DFT results

## amorphous In-Ga-Zn oxide (In:Ga:Zn = 10:1:1), In atom (neighbours O at 2.08, 2.11, 2.14, 2.14 and 2.20 Å; nearest metal In at 3.15 Å; 2.43 Å from the defect) at an O vacancy (charge +2; the missing O was bonded to 4 In; nearest metals In at 2.3 Å, In at 2.4 Å, In at 2.4 Å, In at 2.8 Å and In at 3.4 Å)
r2SCAN ΔSCF results
remark: not checked against measurements; a learned potential made the glass; without the cell's charged background, about 0.2 eV higher per unit of positive charge
ΔBE(In 3d) relative to the In mean in the defect-free film: 0.33 eV

## H-covered In0.5Ga0.5P(001)-2×2, band of the symmetric P-H stretch of PH2 bonded to P (one mode per cell) at the reacting site after the step PH3(g) + H* → PH2* + H2(g) (at a surface P atom; with one H on each dimer), 1.3 nm² cell
DFT-PBEsol results
remark: the product may have lower forms
vibrational frequency in the harmonic approximation: 2294 1/cm

## otherwise hydrogen-terminated Si(001) 2x1 surface, reaction SiH3Cl(g) → SiH3* + Cl* (dissociative adsorption) at the two atoms of one dimer (bare Si and bare Si), slab model with a 2.36 nm² lateral cell
transition-state theory on HSE06-D3(BJ)//r2SCAN+rVV10 results
remark: r2SCAN+rVV10 missed its lab check on barriers
log10 k_ads→TS (k in s⁻¹) at 800 °C: 11.6
log10 k_ads→TS (k in s⁻¹) at 1000 °C: 11.7

## gas-phase reaction Hf(NHtBu)(OMe)3 → Hf(NH2)(OMe)3 + Me2C=CH2
r2SCAN-D4//PBE0-D3(BJ) results
remark: not checked against measurements
Δ‡H at 298 K (one step): 277.9 kJ mol⁻¹

## Ti impurity at the hcp Ru (10-12)[1-210] symmetric tilt GB, on Ru sites, solute coverage 2.92 atoms/nm²
LAK + Landauer transport results
remark: the same calculation in r2SCAN missed its lab check on pure metals' clean boundaries; may not be converged
excess specific resistance relative to the clean boundary: 0.020 fΩ m²
ASR (area-specific resistance): 0.570 fΩ m²
average probability of electron reflection: 49.9 %
area-normalised Landauer conductance, G/A: 0.8750 ×10¹⁵ S/m²

## amorphous SiO2 with an OH coverage of 4.1 nm⁻², etch step (*O)3Si(OH) + HCl(g) → (*O)2SiCl(OH) + *OH (HCl breaking the Si-O back bond), initial d(Si–O) = 1.60, 1.63, 1.64, 1.64 Å at one Si site, 1.45 nm² supercell
r2SCAN+rVV10 results
remark: one patch of a glass that a learned potential made; one site of one small amorphous model; the surface is metastable, as it has a lower form
bond length of the newly formed Si–Cl bond in the product state: 2.05 Å
bond length of the newly formed O–H bond in the product state: 0.96 Å

## Hf0.5Zr0.5O2, tetragonal, S.G. P42/nmc, 6.25% of cation sites occupied by Sn, fully relaxed, single Hf15Zr15Sn2O64 SQS
r2SCAN+rVV10 results
volume per cation: 33.43 Å3

## iridium (Ir) (No. 225)
PBEsol on rescaled r2SCAN geometries results
remark: not checked against measurements
area-normalised bulk conductance in the ballistic limit ([100] direction, 300 K): 2.06 ×10¹⁵ S/m²

## trisilylamine adsorbed on bare rutile SnO2(110), coverage 0.78 per nm², intact
r2SCAN+rVV10 results
remark: at best metastable, as a reacted form is lower in r2SCAN+rVV10
net atoms-in-molecules (Bader) charge on the adsorbate: 0.35 e
adsorption-induced vacuum level shift: -0.57 eV

## BCl3 on clean Cu(111), associative (non-dissociative) adsorption at 1.14 nm⁻²
r2SCAN+rVV10 results
net atoms-in-molecules (Bader) charge on the adsorbate: -0.60 e
adsorption-induced work function change: -0.03 eV

## antipolar Pbca HfO2 (100) slab in vacuum (6 cation layers), indexed using lattice constants 10.0 × 5.2 × 5.0 Å, O-to-N exchange, 1 × (3 O out, 2 N in) per face per lateral cell of 26 Å²
r2SCAN+rVV10 results
remark: not checked against measurements
cation sublattice layer spacing L1–L2 (L1 at the surface, both faces averaged): 2.285 Å
cation sublattice layer spacing L2–L3 (L1 at the surface, both faces averaged): 2.670 Å
cation sublattice layer spacing L3–L4 (L1 at the surface, both faces averaged): 2.310 Å

## Si-doped monoclinic ZrO2 (P21/c) with 12.5% of the cations substituted and the dopants clustered on neighboring sites, variable-cell relaxation to zero stress, Zr28Si4O64 supercell
DFT (LDA) results
mean static k value at fixed strain: 18.9
smallest principal static relative permittivity, strain-clamped: 16.3
intermediate principal static dielectric constant at constant strain: 18.0
maximum principal value of the clamped static dielectric tensor (constant strain): 22.4

## non-crystalline SiO2 with 1 mol of OH per 6 mol of Si (simulation cell Si36O75H6), one H2 molecule, at the limiting constriction of one model cell, a ring with 9 Si and 9 O, centered 1.75 Å from the closest atom of the gas-free glass, tightest contact H–H at 2.06 Å
transition-state theory on r2SCAN+rVV10 results
remark: not checked against measurements; the glass is a bond-switching model; uncertain by an order of magnitude or more; a real film may be far more permeable
log10 of that cell's dilute-gas permeability in mol/(m s Pa) at 25 °C: -20.0
log10 of that cell's dilute-gas permeability in mol/(m s Pa) at 200 °C: -17.5
log10 of that cell's dilute-gas permeability in mol/(m s Pa) at 400 °C: -16.2

## monoclinic (P21/c) ZrO2 with Ga on 6.25% of the cation sites and Ta on 6.25% of the cation sites, stress-free, one quasi-random Zr28Ga2Ta2O64 cell
DFT (r2SCAN) results
remark: not checked against measurements
energy relative to the polar orthorhombic Pca2_1 phase: -46.4 meV per formula unit

## AlH(CH3)2* → AlH(CH3)* + CH3* on Al-terminated θ-CuAl2(001) with 21.9 preadsorbed Cu atoms per nm², slab area 1.46 × 10⁻¹⁴ cm² per cell
harmonic transition-state theory on optB88-vdW//rev-vdW-DF2 results
remark: the same calculation in rev-vdW-DF2 missed its lab check on clean surfaces' barriers; the surface itself rearranges; the layer rearranges into a lower form than its reference; it may split as it lands; the layer has a lower arrangement that the search missed; counts from the reactant's rearranged layer; the top may be too high, as its layer is in a higher form than the reactant's; the layer is metastable
log10(k_f/s⁻¹) at 200 °C: 5.3
log10(k_f/s⁻¹) at 300 °C: 6.9
log10(k_f/s⁻¹) at 400 °C: 8.0

## overlayer of (CH3)3CN on Al-terminated Al3Ta(110), slab area 1.86 × 10⁻¹⁴ cm² per cell
rev-vdW-DF2 results
remark: not checked against measurements
adsorbate formation energy, averaged over all adsorbates at 4.3/nm², with respect to CH4(g), NH3(g) and H2(g): 2.28 eV